Crystal	Space group	Theory	Volume per atom [Å³ per atom]
monoclinic F8 Mg2 Pd1	C2/m	r2SCAN meta-GGA	11.6
tetragonal Co1 Mg30 O32 V1	P4/mmm	r²SCAN+U	9.3